First-principles data

Within DFT-PBEsol, the Y-Cu-Al compound YCu2Al3 (P6/mmm) is found to have a bulk modulus of 107 GPa.
OsAsSb (Pmn21) was studied in PET-OMat-S+D3(BJ) (machine-learned potential), where its bulk modulus equals 162 GPa.
Within DFT-PBEsol, scandium tin arsenide (Sc2SnAs) (R-3m) is found to have a bulk modulus of 77 GPa.
Within DFT-PBEsol, La2Mn2O3S2 (I4/mmm) is found to have a bulk modulus of 84 GPa.
the Zr-Ta-Ir compound Zr2TaIr (P42/mmc) was studied in PET-MAD-S 1.6 (machine-learned potential), where its bulk modulus equals 141 GPa.
lithium silver zinc bromide (LiAgZnBr4) (I-4) was studied in DFT-PBEsol, where its bulk modulus equals 15 GPa.
Within PET-OMAD-S (machine-learned potential), GaSbO4 (F-43m) is found to have a bulk modulus of 88 GPa.
BSeF (Amm2) was studied in PBEsol+D3(BJ), where its bulk modulus equals 19 GPa.
Within DFT-r2SCAN, ordered Sn0.5Si0.5HfO4 (C2/m) (remark: doubtful: two programs disagree under PBEsol) is found to have a bulk modulus of 235 GPa.
the Mg-La-Zn compound MgLaZn (P-62m) was studied in DFT-r2SCAN, where its bulk modulus equals 45 GPa.
Within DFT-PBEsol, ZnAlInTiO6 (R3) is found to have a bulk modulus of 176 GPa.
Hf2NbIrO8 (Cmm2) was studied in DFT-PBEsol, where its bulk modulus equals 237 GPa.